DFT results

MgMn$_{3}$SeTe$_{3}$ (space group C2) was studied in r2SCAN, where its polycrystalline longitudinal elastic wave velocity v$_{l}$ equals 3.653 km s⁻¹, its speed of sound (shear waves, polycrystal) equals 1.746 km s⁻¹ and its Debye temperature from elastic constants equals 187.7 K.

ordered ScP$_{0.25}$Sb$_{0.75}$ (space group Cmmm) was studied in PBEsol, where its length of lattice vector a equals 8.075 Å, its unit-cell edge length b equals 11.34 Å, its c lattice constant equals 3.978 Å, its density ρ equals 5.253 g/cc and its average nearest-neighbour interatomic distance equals 2.771 Å.

Br$_{3}$ClI$_{2}$Rb$_{2}$ (space group R3m) was studied in RPA@r2SCAN, where its heat of formation equals -1.22 eV atom⁻¹.

AsIn$_{5}$P$_{2}$Sb$_{2}$ (space group R3m) was studied in PBEsol (remark: without LO-TO splitting), where its highest Γ-point phonon frequency equals 306 cm⁻¹.

CoGaSr (space group P4/nmm) was studied in MACE-MPA-0 (machine-learned potential), where its Hill shear modulus equals 16.55 GPa, its VRH-averaged elastic modulus E equals 38.86 GPa, its stiffness matrix element C11 equals 77.76 GPa, its stiffness matrix element C12 equals 10.96 GPa, its stiffness matrix element C13 equals 11.75 GPa and its stiffness matrix element C33 equals 13.45 GPa.

Within SevenNet-l3i5 (machine-learned potential), O$_{6}$Pd$_{2}$Zr (space group P$\bar{3}$1m) (remark: without LO-TO splitting) is found to have a highest Γ-point phonon frequency of 691 cm⁻¹.

Within r2SCAN, Fr2K3Cl5 (space group C2/m) is found to have a heat of formation of -2.19 eV atom⁻¹.

Li2RhIn (space group F-43m) was studied in r2SCAN, where its cell volume per atom equals 15.4 Å³/atom.

Within HSE06, GaAl3P3Sb (space group P3m1) is found to have a conduction-band effective mass of 0.18 m₀.

Within PET-OMAD-S (machine-learned potential), NbNi$_{2}$TiZn$_{2}$ (space group P$\bar{3}$m1) (at 20 GPa) (remark: without LO-TO splitting) is found to have a highest Γ-point phonon frequency of 374 cm⁻¹.

Within TM, GaMgPt$_{2}$ (space group P4/mmm) is found to have an electronic DOS in a window of about ±0.2 eV centered on the Fermi energy of 0.212 states/eV per atom and an average Fermi velocity of 11.01 10⁵ m/s.

As$_{2}$K$_{3}$RbZn (space group R3m) was studied in WC, where its computed direct band gap equals 0.781 eV.

NiPdPtSi$_{3}$ (space group R3m) was studied in PBEsol, where its lowest optical phonon frequency at Γ (imaginary shown as negative) equals 83.74 cm⁻¹.

Al$_{3}$CW$_{8}$ (space group P422) was studied in r2SCAN, where its electronic DOS in a window of about ±0.4 eV centered on the Fermi energy equals 0.566 states/eV per atom and its highest Γ-point phonon frequency of the simulation cell equals 582.6 cm⁻¹.

Within PBEsol+SOC, blue gold (AuIn$_{2}$) (-0.8% uniaxial strain parallel to [111]) is found to have a lowest optical phonon frequency at Γ (imaginary shown as negative) of 119.1 cm⁻¹.

Al$_{2}$HfMg (space group P4/mmm) was studied in revTPSS, where its computed E$_{g}$ equals 0.00 eV.

Within PBEsol, INbO$_{6}$Tl$_{2}$ (space group R3m) is found to have an average electronic part of the relative permittivity of 6.103, a polarization-averaged long-wavelength refractive index of 2.470 and a Δn (n$_{e}$ − n$_{o}$) of -0.218.

Within PET-OMAD-S (machine-learned potential), KLiMgSe2 (space group I-4m2) is found to have a cell volume per atom of 24.5 Å³/atom.

Within B1WC, Sr2CdI6 (space group P-31m) (at 1.5 GPa) is found to have a computed E$_{g}$ of 3.20 eV.

Within PBEsol, HfMoNi$_{6}$ (space group P$\bar{6}$m2) is found to have a stiffness matrix element C33 of 395.1 GPa, a stiffness matrix element C44 of 71.21 GPa, a Poisson's ratio (Voigt–Reuss–Hill average) of 0.321, a polycrystalline longitudinal elastic wave velocity v$_{l}$ of 5.687 km s⁻¹, a speed of sound (shear waves, polycrystal) of 2.920 km s⁻¹ and a Debye temperature from elastic constants of 426.1 K.

Within r2SCAN+D3(BJ), aluminum thiophosphate (space group P222) is found to have a relative energy vs. the I$\bar{4}$ polymorph of 18.33 meV per atom.

Within BLYP, Al$_{3}$As$_{5}$B$_{2}$ (space group I$\bar{4}$m2) is found to have a cell volume per atom of 20.3 Å³/atom.

Within rev-vdW-DF2, C$_{6}$GeSi$_{5}$ (space group P3m1) (remark: doubtful: it includes the strain energy of another functional's geometry) is found to have a heat of formation of -0.17 eV atom⁻¹.

Within PET-OMat-S (machine-learned potential), RbTe$_{4}$TlY$_{2}$ (space group P$\bar{6}$m2) is found to have a lowest optical phonon frequency at Γ (imaginary shown as negative) of 27.82 cm⁻¹, a mean phonon thermal conductivity κ$_{ph}$ at a temperature of 300 K of 0.914 W m⁻¹ K⁻¹, a phonon thermal conductivity perpendicular to the c-axis at room temperature of 1.148 W m⁻¹ K⁻¹, a κ$_{L}$ along the c axis at room temperature of 0.446 W m⁻¹ K⁻¹ and a mean phonon thermal conductivity κ$_{ph}$ at room temperature, excluding phonon-isotope scattering of 0.916 W m⁻¹ K⁻¹.